{"compound": "substitutional Si_Hf defect at the (100) 180° domain wall of Pca2_1 HfO₂", "system": "tetragonal mode in phase across the wall, in-register polar layers, 0 charge state, defect position (0.5, 0, 0.5) in nonpolar parent cell units, one defect every 51 Å² of wall, non-crossing wall motion (O within its cation tetrahedron)", "method": "r²SCAN+rVV10", "remark": "not checked against measurements; the wall slides freely from some places; the fixed cell favours places midway through a step; depends on the cell's width; a well on the path isn't counted", "highest overall climb for the wall to pass the defect (easier direction) [eV]": 1.635, "highest overall climb for the wall to pass the defect (harder direction) [eV]": 1.636}
{"compound": "Y_Hf–V_O complex at the 180° (100) domain wall in orthorhombic Pca2_1 HfO₂", "system": "same tetragonal distortion in both domains, no polar-layer offset, q = +1, complex at nonpolar parent coordinates (0.5, 0, 0.5) and (0.25, -0.25, 0.25), 3-coordinate O site, 51 Å² of DW per complex, DW motion without O leaving its cation tetrahedron", "method": "LDA on r²SCAN+rVV10 geometries", "remark": "not checked against measurements; the wall slides freely from some places; the fixed cell favours places midway through a step; depends on the cell's width; uncorrected for its images' field, which can attract the wall", "highest overall climb for the wall to pass the defect (easier direction) [eV]": 0.879, "highest overall climb for the wall to pass the defect (harder direction) [eV]": 1.121}
{"compound": "O-site vacancy at the (100)-plane 180° domain wall in Pca2₁ orthorhombic Hf₀.₅Zr₀.₅O₂", "system": "cations ordered in alternating (001) layers, wall conserving the tetragonal pattern and polar-layer registry, q = +2 defect on a 4-coordinate O site, (0.25, 0.25, 0.25) in the paraelectric parent cell, one per 51 Å² of wall, switching path with O inside its cation tetrahedron throughout", "method": "HSE06 on r²SCAN+rVV10 geometries", "remark": "not checked against measurements; the periodic cell distorts the wall's potential step; the wall slides freely from some places; the fixed cell favours places midway through a step; depends on the cell's width; uncorrected for its images' field, which can attract the wall", "highest overall climb for the wall to pass the defect (easier direction) [eV]": 0.792, "highest overall climb for the wall to pass the defect (harder direction) [eV]": 0.839}